{"compound": "Co7Ge3Si", "space_group": "#156", "system": "iron incorporated on the cobalt sublattice (Fe_{Co}) (next to 6 Co, 2 Ge and 3 Si), 1 out of 21", "method": "DFT (PBEsol)", "substitution energy [eV]": 0.26}
{"compound": "Sc5O2", "space_group": "#2", "system": "molybdenum incorporated on the scandium sublattice (Mo_{Sc}) (site 3 of 3), 1 out of 20", "method": "DFT (PBEsol)", "substitution energy [eV]": 1.48}
{"compound": "B1 GaN", "system": "iridium incorporated on the gallium sublattice (Ir_{Ga}), 1 out of 27", "method": "DFT (r2SCAN)", "substitution energy [eV]": 2.42}
{"compound": "cubic ZrV2O7", "space_group": "#205", "system": "platinum incorporated on the zirconium sublattice (Pt_{Zr}), 1 out of 4", "method": "DFT (r2SCAN)", "substitution energy [eV]": 10.26}
{"compound": "AuAg5", "space_group": "#189", "system": "zinc incorporated on the silver sublattice (Zn_{Ag}) (next to 9 Ag and 3 Au), 1 out of 30", "method": "DFT (r2SCAN)", "remark": "doubtful", "substitution energy [eV]": 0.02}
{"compound": "HfWSi", "space_group": "#62", "system": "scandium incorporated on the hafnium sublattice (Sc_{Hf}), 1 out of 8", "method": "SevenNet-0 (machine-learned potential)", "substitution energy [eV]": 0.12}
{"compound": "Pt5Zn2Al", "space_group": "#55", "system": "palladium incorporated on the platinum sublattice (Pd_{Pt}) (next to 1 Al, 7 Pt and 4 Zn), 1 out of 20", "method": "DFT (PBEsol)", "substitution energy [eV]": -0.09}
{"compound": "RuAl2", "space_group": "I4/mmm", "system": "Cd substituting for Al, 1 in 32", "method": "vdW-DF-cx", "substitution energy [eV]": 1.97}
{"compound": "Sc10Sb3Te3", "space_group": "#189", "system": "indium incorporated on the scandium sublattice (In_{Sc}) (next to 3 Sb, 2 Sc and 3 Te), 1 out of 20", "method": "hybrid DFT (HSE06)", "substitution energy [eV]": 1.63}
{"compound": "Ga8Ge", "space_group": "C2/m", "system": "Sn substituting for Ga (next to 8 Ga and 1 Ge), 1 in 24", "method": "BEEF-vdW", "remark": "doubtful: it includes the strain energy of another functional's geometry", "substitution energy [eV]": 0.16}
{"compound": "Hf2MoPtSi2", "space_group": "#31", "system": "zirconium incorporated on the hafnium sublattice (Zr_{Hf}) (9-fold site), 1 out of 8", "method": "OFR2", "remark": "doubtful: it includes the strain energy of another functional's geometry", "substitution energy [eV]": -0.18}
{"compound": "Ti2MoAl5", "space_group": "P4/mmm", "system": "Hf substituting for Ti (site 2 of 2), 1 in 8", "method": "DFT (r2SCAN)", "substitution energy [eV]": 0.30}
{"compound": "Ca3Sb2S4Te2", "space_group": "#166", "system": "arsenic incorporated on the sulfur sublattice (As_{S}) (next to 3 Ca and 3 Sb), 1 out of 16", "method": "HSE06+D3(BJ)", "remark": "doubtful: the run may have ended in a false, metastable or unconverged electronic or spin state", "substitution energy [eV]": 2.18}
{"compound": "PbCd3Se2Te2", "space_group": "#8", "system": "bismuth incorporated on the tellurium sublattice (Bi_{Te}) (next to 4 Cd), 1 out of 8", "method": "r²SCAN+rVV10", "substitution energy [eV]": 1.81}
{"compound": "Ti6Pt7Al16", "space_group": "#225", "system": "palladium incorporated on the platinum sublattice (Pd_{Pt}) (site 1 of 2), 1 out of 7", "method": "DFT-LDA", "substitution energy [eV]": 0.66}
{"compound": "ScZrPd4Ga2", "space_group": "P-6m2", "system": "Au substituting for Pd (next to 3 Ga, 4 Pd, 3 Sc and 1 Zr), 1 in 16", "method": "DFT (r2SCAN)", "substitution energy [eV]": 0.34}